{"formula": "BeCN2", "sg": "I-42d", "xc": "BLYP", "mean electronic relative permittivity": 3.603, "long-wavelength refractive index (mean over directions)": 1.898, "birefringence (extraordinary less ordinary index)": 0.513}